Calculations on MoO₂Br₂* → MoOBr₂* + O* on the Si-terminated Mo₃Si(110) surface with r²SCAN+rVV10//rev-vdW-DF2 (remark: the same calculation in rev-vdW-DF2 missed its lab check; it probably has a faster way to split) yield an activation barrier from the adsorbed reactant of 0.82 eV and an energy of the transition state relative to the gas-phase reactant of -2.80 eV.